First-principles data

CsSc(SeO3)2 in Pnma; revPBE+D3; ΔHf: -1.72 eV atom⁻¹
NaVSi2O6 in C2/c; r²SCAN; C44: 69.5 GPa; C66: 99.2 GPa